Computed values

## adsorption of CHF3 on Ta-terminated θ-TaN(0001) (bare), coverage 1.12 × 10¹⁴ cm⁻², molecular state
r2SCAN+rVV10 results
remark: the surface is metastable, as it has a lower form
length of the shortest adsorbate-to-surface F-Ta bond: 2.48 Å
largest C-F bond length change upon adsorption: 0.050 Å
largest C-H bond length change upon adsorption: 0.001 Å